GGA-PBEsol gives ordered Cd0.125Zn0.875O [P3m1] (+2% biaxial strain in the (11-20) plane, other dimensions held) (remark: doubtful: two programs disagree under PBEsol) an E_strained − E_unstrained of 8.714 meV per atom.
MACE-MPA-0 (machine-learned potential) gives Ca3ScNSb2 [Immm] (+1% uniaxial strain along [010], other dimensions held) an E_strained − E_unstrained of 0.803 meV per atom and an axial stress under uniaxial loading (tensile positive) of 1.045 GPa.
PET-OMAD-S (machine-learned potential) gives ScAuIn5 [P4/mmm] (-2% uniaxial strain along [001]) an E_strained − E_unstrained of 0.773 meV per atom and an axial stress under uniaxial loading (tensile positive) of -0.547 GPa.
PET-OMat-S (machine-learned potential) gives HgGa4As4S [R3m] (+1.2% biaxial strain in the (10-10) plane) an E_strained − E_unstrained of 2.570 meV per atom and a direction-averaged in-plane stress σip (positive for tension) of 1.387 GPa.